According to PBE0-D3(BJ), the gas-phase reaction Al(CH3CH(CH2)CH3)2(CH2CHCH2) → Al(CH3CH(CH2)CH3)(CH2CHCH2)(CH3) + CH3CHCH2 (remark: the same calculation in ωB97M-V missed its lab check on main-group barriers; a bond opens before this saddle, over an unknown barrier) has an enthalpy of activation at 298 K for a single step of 148.5 kJ mol⁻¹ and an activation entropy ΔS‡ at 298 K, 1 bar, one step of -5 J/(mol K).

According to RPBE//PBE0-D3(BJ), the gas-phase reaction CH2CHCHCCCH2 → CH2CHCCCCH + H2 (remark: the same calculation in ωB97M-V missed its lab check on main-group barriers) has an enthalpy of activation at 298 K for a single step of 322.8 kJ mol⁻¹.

At the PW6B95-D3(BJ)//ωB97X-D3(BJ) level, the gas-phase reaction Si(OCH3)3(CH2CH2CH3) + cyclo[OSiH2OSiH2OSiH2OSiH2] → Si(OCH3)2(CH2CH2CH3)(OSiH2OSiH2OSiH2OSiH2OCH3) (second reactant: a molecular model of a siloxane ring of four Si; surface modeled: silica) (remark: not checked against measurements) shows a 298 K activation enthalpy for the singlet channel measured from the separated-reactant asymptote of 66.4 kJ mol⁻¹.

According to PW6B95-D3(BJ)//ωB97X-D3(BJ), the gas-phase metathesis Ni(C3H5)(C5H5) + Si2H6 → NiH(C5H5) + CH2CHCH2SiH2SiH3 (remark: not checked against measurements; the saddle lies below the separated products; part of the path wasn't followed, so the barrier may be higher) has a 298 K activation enthalpy for the singlet channel measured from the separated-reactant asymptote of 94.7 kJ mol⁻¹.

At the optB88-vdW//PBE0-D3(BJ) level, the gas-phase reaction CH2CHI → C2H2 + HI (remark: the same calculation in ωB97M-V missed its lab check on main-group barriers) shows an enthalpy of activation at 298 K for a single step of 232.1 kJ mol⁻¹.

At the optB88-vdW//PBE0-D3(BJ) level, the gas-phase reaction Al(CH3)2F → Al(CH2)F + CH4 (remark: the same calculation in ωB97M-V missed its lab check on main-group barriers) shows an enthalpy of activation at 298 K for a single step of 310.9 kJ mol⁻¹.

According to CCSD(T)//ωB97M-V, the gas-phase reaction SnI4 + NH3 → SnI3(NH2) + HI (remark: not checked against measurements; the saddle lies below the separated products; the barrier from the reactants' complex may be much higher) has a single-step enthalpy of the transition state relative to separated reactants at 298 K of 82.1 kJ mol⁻¹.

According to ωB97M-V//PBE0-D3(BJ), the gas-phase reaction Ga(iPr)3 → GaH(iPr)2 + propene (remark: this method missed its lab check) has a ΔH‡ (298 K), one step of 136.2 kJ mol⁻¹, a one-step activation free energy at 298 K and 1 bar of 139 kJ mol⁻¹, a one-step activation free energy at 500 K and 1 bar of 140 kJ mol⁻¹ and a one-step activation free energy at 700 K and 1 bar of 141 kJ mol⁻¹.

At the r2SCAN-D4//PBE0-D3(BJ) level, the gas-phase reaction W(NtBu)2H(NMe2) → W(NtBu)2 + HNMe2 (remark: not checked against measurements; the saddle lies below the separated products) shows a ΔH‡ (298 K), one step of 219.8 kJ mol⁻¹.

At the ωB97M-V//PBE0-D3(BJ) level, the gas-phase reaction HfCp2Cl2 + H2O → HfCp2Cl(OH) + HCl (remark: not checked against measurements; the saddle lies below the separated products; the barrier from the reactants' complex may be much higher) shows a single-step enthalpy of the transition state relative to separated reactants at 298 K of 24.0 kJ mol⁻¹, a ΔG‡ (298 K, 1 bar), one step, relative to separated reactants of 71 kJ mol⁻¹, a ΔG‡ (500 K, 1 bar), one step, relative to separated reactants of 104 kJ mol⁻¹ and a ΔG‡ (700 K, 1 bar), one step, relative to separated reactants of 136 kJ mol⁻¹.

At the CCSD(T)//PBE0-D3(BJ) level, the gas-phase reaction Zr(iBu)(NMe2)3 → ZrH(NMe2)3 + Me2C=CH2 (remark: not checked against measurements) shows a ΔH‡ (298 K), one step of 121.4 kJ mol⁻¹.

According to ωB97M(2)//PBE0-D3(BJ), the gas-phase reaction ZrH4 + H2O → ZrH3(OH) + H2 (remark: not checked against measurements; the reactants first form a complex; the barrier from the reactants' complex may be much higher) has a single-step enthalpy of the transition state relative to separated reactants at 298 K of -56.0 kJ mol⁻¹.

According to r2SCAN-D4//PBE0-D3(BJ), the gas-phase reaction SnBr4 + H2S → SnBr3(SH) + HBr (remark: not checked against measurements; the barrier from the reactants' complex may be much higher) has a single-step enthalpy of the transition state relative to separated reactants at 298 K of 61.8 kJ mol⁻¹.

At the r2SCAN-D4//PBE0-D3(BJ) level, the gas-phase reaction TeH(vinyl) → Te + C2H4 (remark: not checked against measurements; the products need a change of spin) shows a ΔH‡ (298 K), one step of 116.7 kJ mol⁻¹.

According to ωB97M-V, the gas-phase reaction AlH2I → AlH + HI (remark: not checked against measurements) has a ΔH‡ (298 K), one step of 259.5 kJ mol⁻¹, a one-step activation free energy at 298 K and 1 bar of 256 kJ mol⁻¹, a one-step activation free energy at 500 K and 1 bar of 254 kJ mol⁻¹, a one-step activation free energy at 700 K and 1 bar of 252 kJ mol⁻¹ and a ΔS^‡ for one step at 298 K, 1 bar of 12 J/(mol K).

According to optB88-vdW//PBE0-D3(BJ), the gas-phase reaction CH3CHCCCH2 → CH3CCCCH + H2 (remark: the same calculation in ωB97M-V missed its lab check on main-group barriers) has an enthalpy of activation at 298 K for a single step of 310.1 kJ mol⁻¹.